crystal	space group	system	functional	remark	result
Hf2Ta3	C2/m	-	PET-OMat-S (machine-learned potential)	-	lowest optical phonon at the zone centre (negative if imaginary) 36.15 cm⁻¹
SnAg8Sc10Si	I4/mmm, tetragonal	-	DFT (r2SCAN)	-	density of states within about 0.4 eV of the Fermi level 0.881 states/eV per atom; energy of mixing from Sc5Ag4Si and Sc5Ag4Sn in the P4/mmm structure 11.74 meV/atom
ε-iron	-	point defect Ge_Fe, sublattice concentration 1/36	DFT (r2SCAN)	doubtful: the cells may be in different spin or electronic states, so their differences needn't come from the stated change	substitution energy -17.63 eV
HfTi3Zn8	P3m1	-	DFT (r2SCAN)	-	lattice constant a 5.061 Å; lattice constant c 8.175 Å